First-principles data

According to HSE06 (partly with r2SCAN force constants) + T-matrix and Boltzmann transport, Pt_Ga in GaInO4Zn (space group R3m) (ordered model, q = -1, Pt relaxed off-site, without phonon–carrier scattering, n_def = 1×10²⁰ cm⁻³, isotropic average) (remark: the same calculation in r2SCAN missed its lab check on dopants that give free carriers; the defect's scattering is probably a little low; the real, disordered material conducts heat much less well; probably a little high, from the phonon mesh) has a decrease in the lattice contribution to the thermal conductivity at 300 K of 28 % and a thermal resistivity increment ΔW (300 K) of 16 m K/kW.
At the HSE06 (partly with r2SCAN force constants) + T-matrix and Boltzmann transport level, Sn_C in 3C-CSi (defect conc. 1E20/cm3, q = +3, 3 unpaired e⁻, excl. free-carrier scattering) (remark: the same calculation in r2SCAN missed its lab check on dopants that give free carriers; the defect's scattering is probably a little low; leaves out scattering by the defect's spin or reorientation; may not be converged in the phonon mesh; from a small supercell, whose images affect the defect strongly) shows a decrease in the lattice contribution to the thermal conductivity at 300 K of 67 % and a thermal resistivity increment ΔW (300 K) of 3.8 m K/kW.